DFT results

Crystal  Space group  System  Theory  Y–Se nearest-neighbour bond length for charge 0 [angstrom]  Y dopant offset from the lattice site at q = 0 [angstrom]
rhombohedral Bi2Se3  R-3m  Y on Bi's site  DD-RSH-CAM  2.84  0.15